According to DFT-r2SCAN, rhombohedral Al₄P₃Sb [#160] has a lattice parameter a of 3.987 Å, a c of 39.27 Å, a density of 2.973 g/cm^3, a mean NN distance of 2.400 Å, a minimum first-shell distance around Sb of 2.558 Å and a distance from antimony to the furthest atom in its first coordination sphere of 2.652 Å.
At the WC level, tetragonal Al₂ScN₃ [#119] shows a c33 of 240.8 GPa, a c44 of 78.39 GPa, a Poisson's ratio (Voigt–Reuss–Hill average) of 0.330, a polycrystalline longitudinal elastic wave velocity vl of 8.965 km/s, a shear sound speed (polycrystalline) of 4.518 km/s and a θD from elastic constants of 663.6 K.